{"formula": "intermetallic TiAl5(0 1 0)", "sg": "Cmmm, no. 65", "case": "d_slab = 12.5 Å", "xc": "r²SCAN", "D(E) averaged from about 0.2 eV below to about 0.2 eV above E_F [states/eV per atom]": 0.460}
{"formula": "intermetallic Pd4CuSn(0 1 0)", "sg": "C2/m, no. 12", "case": "d_slab = 4.3 Å", "xc": "SOGGA", "remark": "doubtful", "D(E) averaged from about 0.2 eV below to about 0.2 eV above E_F [states/eV per atom]": 0.673}
{"formula": "thallium cadmium bromide (TlCdBr3)", "sg": "Pnma, no. 62", "case": "(0 0 1)-oriented surface, d_slab = 22.8 Å", "xc": "SG4", "E_vac − E_CBM [eV]": 3.27}
{"formula": "lanthanum platinum boride (LaPt3B)", "sg": "P4mm, no. 99", "xc": "PBEsol", "D(E) averaged from about 0.4 eV below to about 0.4 eV above E_F [states/eV per atom]": 0.180, "Hill-averaged shear modulus G_H [GPa]": 66.73, "VRH Young's modulus [GPa]": 178.9, "C11 [GPa]": 261.9, "C12 [GPa]": 158.6, "C13 [GPa]": 141.6}
{"formula": "intermetallic Mg4Ni5Sn6", "sg": "Cm, no. 8", "case": "neutral Mg monovacancy (site 3 of 4), 45 atoms per supercell", "xc": "r²SCAN", "D(E) averaged from about 0.4 eV below to about 0.4 eV above E_F [states/eV per atom]": 0.474}
{"formula": "titanium nitride", "case": "Sc-on-Ti substitution, 12.5% Sc-doped", "xc": "HSE06", "D(E) averaged from about 0.4 eV below to about 0.4 eV above E_F [states/eV per atom]": 0.316}
{"formula": "BaMg2As2O8", "sg": "R-3", "case": "neutral O vacancy (4-fold site), 52-atom cell, from the pure elements", "xc": "r²SCAN", "formation enthalpy [eV]": 2.41}
{"formula": "cadmium iodide", "sg": "P-3m1, no. 164", "case": "isolated sheet, 3 ML", "xc": "HSE03", "E_vac − E_VBM [eV]": 6.87}
{"formula": "C2SiTa(0 1 0)", "sg": "Cm, no. 8", "case": "d_slab = 6.5 Å", "xc": "PBEsol", "E_vac − E_F [eV]": 4.19}
{"formula": "Cs2RbFeF6", "sg": "Fm-3m", "xc": "HISS", "largest local spin magnetic moment μ_spin [Bohr magnetons]": 4.324}
{"formula": "Br5ClN2Y4", "sg": "Cm, no. 8", "xc": "TPSS", "remark": "doubtful: it includes the strain energy of another functional's geometry", "Y2NCl3–Y2NBr3 mixing energy (C2/m endmembers as reference) [meV atom⁻¹]": -0.218}
{"formula": "intermetallic Hf4NiAl", "sg": "I422, no. 97", "case": "Ga-on-Al substitution, 1 out of 4", "xc": "r²SCAN", "cell parameter a [Å]": 6.674, "unit-cell parameter c [Å]": 5.054, "avg. dopant–NN distance (2 neighbors) [Å]": 2.542, "ΔV_atom/V_atom [%]": -0.261}
{"formula": "intermetallic AuAg4In7", "sg": "Amm2, no. 38", "case": "neutral antisite Au on the In sublattice (10-fold site), 24 atoms per supercell", "xc": "v2-sregTM", "D(E) averaged from about 0.4 eV below to about 0.4 eV above E_F [states/eV per atom]": 0.374}
{"formula": "Nb5Ru6Pd", "sg": "Immm", "xc": "r²SCAN", "D(E) averaged from about 0.4 eV below to about 0.4 eV above E_F [states/eV per atom]": 0.704}
{"formula": "LaAu3In4", "sg": "P4/mmm", "case": "neutral In interstitial, 32-atom cell, from the pure elements", "xc": "PET-OMat-S (machine-learned potential)", "formation enthalpy [eV]": 1.08}
{"formula": "intermetallic Ag7Cu3", "sg": "Amm2, no. 38", "xc": "EAM (force field)", "remark": "without LO-TO splitting", "ω_max(Γ) [cm⁻¹]": 209}